DFT results

1. thermal atomic layer deposition of rhodium on Rh(111) from alternating pulses of Rh(hfac)(CO)₂ and N₂O, doses: 10 Pa for 2 s then 100 Pa for 10 s, with 5 s purges, hfac: hexafluoroacetylacetonate: a mean-field microkinetic model on optB88-vdW//rev-vdW-DF2 (worse than guessing on published processes) (remark: this model missed its lab check; the model has no sink for the precursor's carbon, so any that stays limits growth; self-limited growth; not yet steady) net Rh loading per cycle at T = 200 °C 0.34 atoms/nm²
2. zinc oxide, pair made of a substitutional F impurity at the O site and a substitutional N impurity at the O site, charge +1, spin 1/2, about Cs symmetry, nucleus: Zn with 1 N at 1.94 Å and 3 O at 1.98 to 1.99 Å, 1.94 Å from the atom with the most spin: PBEsol on HSE06 geometries C_Q(⁶⁷Zn) -14.8 MHz, Voronoi atomic spin population ρ 0.021 electrons